Compound	Symmetry	Functional	Density of states within about 0.2 eV of the Fermi energy [states/eV per atom]	Mean Fermi velocity ⟨vF⟩ [10⁵ m/s]	Spin polarisation near the Fermi level [%]	Maximum spin magnetic moment on a single atom [μ_B]
Ni2PdCo	R3m	PBEsol	1.246	2.815	-70.63	1.819